{"formula": "tetragonal WRh2Al", "sg": "No. 123", "xc": "r²SCAN", "Debye temperature (elastic) [K]": 478.0}
{"formula": "monoclinic CaTeO4", "sg": "No. 13", "xc": "PET-OMat-S (machine-learned potential)", "Voigt–Reuss–Hill shear modulus [GPa]": 45.67, "Young's modulus (Voigt–Reuss–Hill average) [GPa]": 118.3, "Poisson's ratio (Hill)": 0.295, "speed of sound (longitudinal, polycrystalline) [km/s]": 5.790, "vt (polycrystal) [km/s]": 3.120, "Debye temperature (elastic) [K]": 433.7}
{"formula": "Heusler TiNi2Ga", "sg": "Fm-3m", "xc": "r2SCAN+SOC", "electronic density of states near the Fermi level (within about 0.2 eV) [states/eV per atom]": 0.792}
{"formula": "LiTiPtTl", "sg": "F-43m", "xc": "PET-OMat-S (machine-learned potential)", "speed of sound (longitudinal, polycrystalline) [km/s]": 3.908, "vt (polycrystal) [km/s]": 1.913, "Debye temperature (elastic) [K]": 250.7}
{"formula": "BeCdSe2", "sg": "P-4m2", "case": "+1% biaxial strain in the (001) plane, other dimensions held", "xc": "GGA-PBEsol", "elastic strain energy [meV per atom]": 1.717, "mean biaxial stress (tension positive) [GPa]": 1.270}
{"formula": "monoclinic BiSbNb2O8", "sg": "No. 8", "xc": "LDA", "remark": "doubtful", "hole effective mass (harmonic mean over directions) [m₀]": 2.159}
{"formula": "Ca2AuIn", "sg": "P4/mmm", "xc": "rev-vdW-DF2", "electronic density of states near the Fermi level (within about 0.2 eV) [states/eV per atom]": 0.590}
{"formula": "Al2Rh", "sg": "C2/m", "xc": "r2SCAN+SOC", "electronic density of states near the Fermi level (within about 0.2 eV) [states/eV per atom]": 0.422}
{"formula": "monoclinic Sr2As2O2S3", "sg": "No. 12", "xc": "HSE06", "density [g cm⁻³]": 4.103, "average distance from each atom to its closest neighbor [Å]": 2.187, "lattice constant a [Å]": 12.91, "lattice parameter b [Å]": 3.770, "c lattice constant [Å]": 9.386, "cell angle beta (conventional cell) [deg]": 126.6}
{"formula": "hexagonal Ti3Zr", "sg": "No. 187", "case": "fixed Sc3Zr cell", "xc": "HSE06", "calculated bandgap [eV]": 0.00, "lab value": "unstrained Ti0.75Zr0.25 (alloy, α (hcp), P63/mmc): band gap = 0 eV (a metal, no gap)"}
{"formula": "trigonal In4NP2Bi", "sg": "No. 156", "xc": "GGA-PBEsol", "calculated bandgap [eV]": 0.00}
{"formula": "tetragonal AgGaSnO4", "sg": "No. 82", "xc": "GGA-PBEsol", "K0 [GPa]": 57}
{"formula": "tetragonal Zr3Au", "sg": "No. 123", "xc": "GGA-PBEsol", "electronic density of states near the Fermi level (within about 0.2 eV) [states/eV per atom]": 0.721, "mean Fermi speed [10⁵ m/s]": 2.970, "direction-averaged Drude plasma frequency [eV]": 3.418, "ab-plane unscreened plasma frequency [eV]": 3.647, "free-carrier plasma energy in the c direction [eV]": 2.907, "orientation-averaged ρλ product [10⁻¹⁶ Ω m²]": 18.19}
{"formula": "tetragonal V2Ag3Zn", "sg": "No. 123", "xc": "PET-OMAD-S (machine-learned potential)", "remark": "not the ground state", "atomic volume [Å³/atom]": 14.9}
{"formula": "monoclinic La2TaNbSe8", "sg": "No. 5", "xc": "PET-OMAD-S (machine-learned potential)", "Voigt–Reuss–Hill shear modulus [GPa]": 15.13, "Young's modulus (Voigt–Reuss–Hill average) [GPa]": 41.08, "Poisson's ratio (Hill)": 0.358, "speed of sound (longitudinal, polycrystalline) [km/s]": 3.285, "vt (polycrystal) [km/s]": 1.545, "Debye temperature (elastic) [K]": 175.1}
{"formula": "monoclinic BaCa3Zn4Ge4", "sg": "No. 12", "xc": "LDA", "calculated bandgap [eV]": 0.00}
{"formula": "monoclinic Ga3PNSb", "sg": "No. 8", "xc": "GGA-PBEsol", "vt (polycrystal) [km/s]": 2.461, "Debye temperature (elastic) [K]": 305.4}
{"formula": "orthorhombic Al2In2P3Sb", "sg": "No. 25", "xc": "PET-OMat-S (machine-learned potential)", "formation energy [eV/atom]": -0.30}
{"formula": "orthorhombic Al2BiSbO8", "sg": "No. 65", "xc": "MACE-MPA-0 (machine-learned potential)", "softest optical mode frequency at q = 0 (negative if unstable) [cm⁻¹]": 101.6}
{"formula": "monoclinic CaGeTe2", "sg": "No. 6", "xc": "optB86b-vdW", "calculated bandgap [eV]": 1.00}
{"formula": "rhombohedral In3AlP3As", "sg": "No. 160", "xc": "SevenNet-0 (machine-learned potential)", "remark": "without LO-TO splitting", "highest phonon wavenumber at q = 0 (without LO–TO splitting) [cm⁻¹]": 392}
{"formula": "Hf2Si", "sg": "I4/mcm", "case": "+1% uniaxial strain along [110]", "xc": "r2SCAN+SOC", "electronic density of states near the Fermi level (within about 0.2 eV) [states/eV per atom]": 0.337, "elastic strain energy [meV per atom]": 1.378, "uniaxial stress (tension positive) [GPa]": 2.386}
{"formula": "Zn2PN3", "sg": "Cmc21", "xc": "r2SCAN+D4", "mean clamped-ion dielectric constant": 5.020, "isotropically averaged refractive index n(λ → ∞)": 2.240}
{"formula": "rhombohedral LiMgH3", "sg": "No. 161", "xc": "r2SCAN+D3(BJ)", "atomic volume [Å³/atom]": 9.1}
{"formula": "trigonal SrBiAsO6", "sg": "No. 149", "case": "(0001) in-plane biaxial strain of +1.2%", "xc": "HSE06", "remark": "without LO-TO splitting", "highest phonon wavenumber at q = 0 (without LO–TO splitting) [cm⁻¹]": 675}
{"formula": "tetragonal CsRb2TaSe4", "sg": "No. 121", "xc": "GW (G0W0 from PBEsol)", "calculated bandgap [eV]": 3.70}
{"formula": "orthorhombic TiHfWC3", "sg": "No. 44", "xc": "GGA-PBEsol", "K0 [GPa]": 303}
{"formula": "hexagonal KGaSn", "sg": "No. 194", "xc": "LDA", "formation energy [eV/atom]": -0.23}
{"formula": "tetragonal TaRh2Ni", "sg": "No. 123", "xc": "HSE06", "calculated bandgap [eV]": 0.00}
{"formula": "CoIr3Sb4Te4", "sg": "R3", "case": "+1.2% biaxial strain in the (0001) plane", "xc": "HSE06", "atomic volume [Å³/atom]": 21.9}
{"formula": "orthorhombic SrPbTi2O6", "sg": "No. 25", "xc": "r²SCAN", "softest optical mode frequency at q = 0 (negative if unstable) [cm⁻¹]": 68.41, "directionally averaged lattice thermal conductivity κL at 300 K [W/(m·K)]": 3.702, "average lattice thermal conductivity of the isotopically pure crystal at 300 K [W/(m·K)]": 3.709}
{"formula": "Zr2TaNbGe2", "sg": "Immm", "case": "+3% biaxial strain in the (001) plane", "xc": "HISS", "atomic volume [Å³/atom]": 19.2}